Simulation summary

diamond cubic Si (Fd-3m), Au on Si's site next to Sb on Si's site, charge -1, spin 1/2, about Cs symmetry, nucleus: Sb with 3 Si at 2.53 Å and 1 Au at 2.64 Å, part of the defect, 2.64 Å from the atom with the most spin
functional: DD-PBE0 on HSE06 geometries
¹²¹Sb nuclear quadrupole coupling constant: 258 MHz
net spin within the atom's Voronoi cell: 0.007 electrons